Calculated properties

Calculations on W3Rh5 (#38) (under 4.5 GPa) with v2-sregTM yield a density of states N(E) averaged over approximately E_F ± 0.2 eV of 0.785 states/eV per atom.
Calculations on Hf4Ru (#87) (under 6 GPa) with LDA (VWN) yield a density of states N(E) averaged over approximately E_F ± 0.2 eV of 1.059 states/eV per atom.
With PET-MAD-S 1.6 (machine-learned potential), we obtain for Zr3Ir2AgAl3 (#189) a K_0 of 141 GPa.
With HSE12s+SOC, we obtain for YHfAl (#129) a theoretical VBM–CBM gap of 0.0 eV.
Calculations on LiInSe2 (#115) (cell parameters taken from LiGaSe2) with PBEsol+SOC yield a theoretical E_g (direct) of 1.291 eV. As measured, unstrained LiInSe2 (Pna21) has a band gap of 2.86 eV.
Calculations on Ca2AuAg (#123) with r2SCAN yield a density of states N(E) averaged over approximately E_F ± 0.2 eV of 0.686 states/eV per atom, a mean Fermi velocity ⟨v_F⟩ of 6.352 10⁵ m/s, a Hill-averaged shear modulus G_H of 19.56 GPa, a Hill-averaged Young's modulus of 51.68 GPa, a single-crystal elastic constant C11 of 75.61 GPa and a single-crystal elastic constant C12 of 31.35 GPa.
With PBEsol, we obtain for Ba3Mg3SbAs2H3 (#146) an E_f of -0.8 eV/atom.
Calculations on MnCo5P (P4/mmm) with HSE06 yield a theoretical VBM–CBM gap of 0.0 eV.